DFT results

LiFeO3(100) (Pnna), film thickness 4.8 Å / PET-OMat-S (machine-learned potential) (remark: not the ground state) / surface energy γ 0.72 J/m2
CsCl-type LiPb, Li-site Ni, x_Ni = 25% / BLYP / D(E) averaged from about 0.4 eV below to about 0.4 eV above E_F 0.425 states/eV per atom
In4TeSe2S (P2/m) / PET-MAD-S 1.6+D3(BJ) (machine-learned potential) / formation energy -0.62 eV/atom
Pt4SSe5Te2 (Pm), neutral Te vacancy (site 2 of 2), 24-atom cell / rev-vdW-DF2 / D(E) averaged from about 0.4 eV below to about 0.4 eV above E_F 0.360 states/eV per atom
Sc2TaNbO8 (I-4) / SevenNet-0 (machine-learned potential) / formation energy -3.08 eV/atom
Y4Se3O2 (C2/m) / r²SCAN+rVV10+SOC / D(E) averaged from about 0.4 eV below to about 0.4 eV above E_F 0.310 states/eV per atom
BaCa4Te5 (C2/m) / r2SCAN (remark: doubtful) / average electron effective mass 0.38 m0
SrPdAuSn2(100) (P4/nmm), film thickness 7.0 Å / LDA (remark: doubtful: it includes the strain energy of another functional's geometry) / surface energy γ 1.07 J/m2
NaPrS2(11-20) (R-3m), film thickness 8.1 Å / PBEsol / work function 3.37 eV
Mn3Fe3Co2Ni4 (P4mm), Ni-site Pt (site 1 of 4), x_Pt = 25% / r2SCAN / D(E) averaged from about 0.4 eV below to about 0.4 eV above E_F 0.759 states/eV per atom / spin polarization P close to the Fermi level -20.51 % / maximum spin magnetic moment on a single atom 3.501 μ_B
CrFe2Pt9 (P4/mmm), neutral Fe vacancy, 48-atom cell, from the pure elements / SevenNet-l3i5 (machine-learned potential) (remark: not the ground state) / E_form 1.33 eV
tungstenite (WS2) (P6_3/mmc) / OFR2 / computed band gap 1.07 eV; vs measured: band gap = 1.4 eV (bulk, indirect)
InAl3P3As (Amm2) / r2SCAN / a 3.974 Å / lattice constant b 7.984 Å / cell parameter along the c axis 11.26 Å
RbYIn2Cl6 (R3), neutral H interstitial, 30-atom cell / PBEsol / maximum atomic displacement in the host lattice 1.238 Å
Al2Se2Te (I4_1md) / WC / hole effective mass m_h* harmonically averaged over directions 1.502 m0
La6SbTe3S2(010) (C2/m), film thickness 19.6 Å / PBEsol / surface energy γ 0.94 J/m2
hcp Al (P6_3/mmc) / r2SCAN / D(E) averaged from about 0.4 eV below to about 0.4 eV above E_F 0.376 states/eV per atom
Hf3N (P6_322) / optPBE-vdW / D(E) averaged from about 0.2 eV below to about 0.2 eV above E_F 0.421 states/eV per atom
BaSr3O4 (Pm-3m), O-site P (next to 6 Sr), substituted fraction x = 1/16 / MACE-MPA-0+D3(BJ) (machine-learned potential) / substitution energy 5.47 eV
In2Te3 (C2/m) / HSE06+D3 / computed band gap 1.39 eV; vs measured: In2Te3 (F-43m): band gap = 1.04 eV (298 K, indirect)
FeCo2Ni (R3m) / r2SCAN / total magnetic moment per atom 1.79 μB/atom
LaPdSi(11-20) (P6_3/mmc), film thickness 6.3 Å / HSE06 / D(E) averaged from about 0.2 eV below to about 0.2 eV above E_F 0.680 states/eV per atom
WMoS2Se2, two-dimensional crystal / r2SCAN (remark: doubtful) / E_vac − E_CBM 3.72 eV
La2Ni2Sn(100) (P4/mbm), film thickness 3.7 Å / r2SCAN / work function 2.32 eV